Crystal; Symmetry; Case; Theory; Remark; Hole mass (harmonic mean over directions) [m_e]
ZnSiO3; Cm; +2% uniaxial strain along [001]; PBE+D3; doubtful; 1.437